Simulation summary

Calculations on the gas-phase reaction TeH(tBu) → TeH2 + Me2C=CH2 with CCSD(T)//PBE0-D3(BJ) (remark: not checked against measurements) yield a reaction enthalpy at 298 K of 82.5 kJ/mol. With rev-vdW-DF2//PBE0-D3(BJ), we obtain for the gas-phase reaction SiH3CH2CHCH2 → CH3CHCH2 + SiH2 (remark: not checked against measurements) a reaction enthalpy at 298 K of 220.5 kJ/mol. Calculations on the gas-phase reaction MoOBr4 → MoBr4 + O with optB88-vdW//PBE0-D3(BJ) (remark: not checked against measurements) yield a reaction enthalpy at 298 K of 531.5 kJ/mol. With rev-vdW-DF2//PBE0-D3(BJ), we obtain for the gas-phase reaction Ti(CH3)Cl3 → TiCl3 + CH3 a reaction enthalpy at 298 K of 251.5 kJ/mol.